Simulation summary

- MnH2C6O4S (C2/c): r2SCAN+rVV10 elastic constant (C44) 11.6 GPa, elastic constant (C55) 24.9 GPa, elastic constant (C66) 3.2 GPa, elastic constant (C15) -9.9 GPa, elastic constant (C25) -4.9 GPa, elastic constant (C35) -12.5 GPa
- Rb<sub>2</sub>NbI<sub>5</sub>Cl (I4mm): r2SCAN+rVV10 calculated least direct gap 0.56 eV, calculated band gap with spin-orbit coupling 0.53 eV
- Ti9SnO20 (C2/m): r2SCAN field gradient Vzz (Sn) -3.99 ×10²¹ V/m², field gradient's asymmetry (Sn) 0.53
- CoCmO<sub>3</sub> (R-3c): r2SCAN+U density 10.92 g/cm³, net moment 0.00 μB per formula unit, formation energy with spin-orbit coupling -2.390 eV/atom
- Zr-Cu-Al compound Zr<sub>2</sub>CuAl (P4/mmm): r2SCAN (remark: metallic, and in good metals electrons carry most of the heat) bulk over shear modulus 2.30, longitudinal sound speed 5.38 km/s, transverse sound speed 2.82 km/s, mean sound speed 3.16 km/s, Debye temperature 358 K, minimum lattice thermal conductivity 0.89 W/(m K)
- SrAu2GaSn (I-4m2): r2SCAN states at the Fermi level 0.40 per eV per atom
- Nb-Mo-Rh compound Nb<sub>5</sub>Mo<sub>4</sub>Rh (P4/mmm): r2SCAN bulk modulus 226 GPa
- NaAmO<sub>2</sub>(CO<sub>3</sub>) (P6<sub>3</sub>/mmc): HSE06 calculated band gap 2.23 eV
- Sr-Pd-In compound Sr<sub>2</sub>Pd<sub>2</sub>In (Fdd2): r2SCAN width of hyperbolic range 0.00 eV, mean interband ε2 from 800 to 2500 nm 41
- Li3Mg5SnAs3 (R3m): r2SCAN shifted to the HSE06 gap refractive index at long wavelengths 2.98, electronic permittivity 8.87, refractive index at 589 nm 3.55, birefringence at long wavelengths 0.055, birefringence at 589 nm 0.171, onset of direct absorption at 1 per μm 1.87 eV
- Rb3Li2PuBr9 (P-3m1): r2SCAN+U volume 33.5 Å³/atom
- BaNi2Sn2O7 (I4/mmm): r2SCAN+U mean electron mass 0.31 m_e